Calculated properties

When Ag substituting for Mg in MgZnGe2O6 in R3 (1 in 4) is calculated with PBE, the total spin moment ms of the cell is 1 Bohr magnetons and the maximum local spin moment is 0.426 Bohr magnetons.

We ran PBE on YScInN3 in Imm2 and found that its bulk modulus B0 is 167 GPa.

We ran r2SCAN+rVV10 on the (001) surface of NiB in Cmcm (7.5 Å slab) (remark: doubtful: it includes the strain energy of another functional's geometry) and found that its surface energy σ is 3.03 J/m2.

We ran PBE on the (001) surface of HfWO₄ in P2₁ (15.6 Å slab) and found that its surface energy σ is 2.03 J/m2.